{"formula": "HgWO4", "sg": "P2_1/c", "xc": "r2SCAN+rVV10", "formation energy [eV/atom]": -1.74, "lab value": "HgWO4 (C2/c): formation enthalpy = -937 kJ/mol, or -1.62 eV/atom (298 K)"}
{"formula": "MgCdZn2Se4", "sg": "I-42m", "xc": "r2SCAN+rVV10", "formation energy [eV/atom]": -0.94}
{"formula": "ZnZrN2", "sg": "P2/m", "xc": "DFT-HSE06", "formation energy [eV/atom]": -0.95}
{"formula": "PbHgCd4O4(BO3)2", "sg": "Pnma", "xc": "DFT-r2SCAN", "formation energy [eV/atom]": -1.52}
{"formula": "Ga10SbP9", "sg": "Cm", "xc": "r2SCAN+rVV10", "formation energy [eV/atom]": -0.45}
{"formula": "Nb5SbSe3", "sg": "P21/c", "case": "no spin", "xc": "r2SCAN+rVV10", "formation energy [eV/atom]": -0.70}
{"formula": "LaBiSbI3", "sg": "P3", "xc": "r2SCAN+rVV10", "formation energy [eV/atom]": -1.08}
{"formula": "Zr3Pt", "sg": "P4_2/nbc", "case": "non-spin-polarized", "xc": "DFT-r2SCAN", "formation energy [eV/atom]": -0.63}
{"formula": "NaCa3CeV3O13", "sg": "P1", "xc": "r2SCAN+U", "formation energy [eV/atom]": -2.98}
{"formula": "Mg2Ta2V2O9", "sg": "P-3c1", "xc": "DFT-HSE06", "formation energy [eV/atom]": -2.83}
{"formula": "Ag4CrF7", "sg": "P2_1", "xc": "DFT-r2SCAN", "formation energy [eV/atom]": -1.82}
{"formula": "GaAlW3O12", "sg": "P2_13", "xc": "DFT-r2SCAN", "formation energy [eV/atom]": -2.39}
{"formula": "Sm18Si4As17", "sg": "P-3m1", "xc": "DFT-r2SCAN", "formation energy [eV/atom]": -1.58}
{"formula": "CuPaO4", "sg": "I4/mcm", "xc": "DFT-r2SCAN", "formation energy [eV/atom]": -2.44}
{"formula": "Nd3AsTe3", "sg": "R3c", "xc": "r2SCAN+rVV10", "formation energy [eV/atom]": -1.73}
{"formula": "Co2TeO6", "sg": "P4_2/mnm", "xc": "r2SCAN+U", "formation energy [eV/atom]": -1.18}
{"formula": "MgZnInIrTeO8", "sg": "P2_1", "xc": "DFT-HSE06", "formation energy [eV/atom]": -1.39}
{"formula": "NdAgTe2", "sg": "P-42_1m", "xc": "r2SCAN+rVV10", "formation energy [eV/atom]": -1.08}
{"formula": "Ni2GaSn", "sg": "P2_1", "xc": "r2SCAN+rVV10", "formation energy [eV/atom]": -0.19}
{"formula": "Mn4Ta2O9", "sg": "P-3c1", "xc": "r2SCAN+U", "formation energy [eV/atom]": -2.62}
{"formula": "Ca3Au2Se2", "sg": "P-3m1", "xc": "DFT-r2SCAN", "formation energy [eV/atom]": -1.50}
{"formula": "Nb2Mo3O14", "sg": "Pmn2_1", "xc": "DFT-r2SCAN", "formation energy [eV/atom]": -2.36}
{"formula": "AgHF2", "sg": "P4/mbm", "xc": "DFT-r2SCAN", "formation energy [eV/atom]": -1.44}
{"formula": "CaPd2O5", "sg": "Pbam", "xc": "DFT-r2SCAN", "formation energy [eV/atom]": -1.20}